Formula	Space group	Method	E_form [eV per atom]	measured
Ca6C3N2	Ibca, No. 73	HSE06	-0.2	-
LiAgPbTe2	P3m1, No. 156	r²SCAN	-0.6	-
CoAl5(BO3)6	P-1, No. 2	r²SCAN	-2.8	-
AlSi2C2N	Pmn2_1, No. 31	r²SCAN	-0.7	-
MgMnB2O5	P-1, No. 2	r2SCAN+U	-2.7	-
PaNbO5	C2/m, No. 12	r²SCAN	-3.3	-
Li10Au3Zn4GaAl2As10	C2, No. 5	HSE06	-0.6	-
zinc-blende ZnSe	F-43m	HSE06	-0.9	formation enthalpy -163.2 kJ/mol (zincblende, 300 K)
thallium bismuth selenide	Fd-3m, No. 227	r2SCAN+rVV10	-0.5	-
CsCuS2	Cmcm, No. 63	r²SCAN	-0.7	-
Nb2O3F3	Cmm2, No. 35	HSE06	-2.9	-
MoTeO6	R-3	HSE06	-1.3	-
bismuth selenobromide	Pnma, No. 62	r2SCAN+D4	-0.6	-
vanadium dioxyfluoride	Cc, No. 9	r2SCAN+U	-2.5	-
Ba2CaO3	P-3m1, No. 164	r²SCAN	-2.8	-
HgHfV2O8	I-4	r2SCAN+U	-2.4	-